DFT-r2SCAN run on Ba2SrGa2Al3 [P63/mmc] finished: interband contribution to ε2 at 0.5 eV = 19, interband contribution to ε2 at 0.75 eV = 24, interband contribution to ε2 at 1 eV = 18, interband contribution to ε2 at 1.25 eV = 20, interband contribution to ε2 at 1.5 eV = 22, interband contribution to ε2 at 2 eV = 19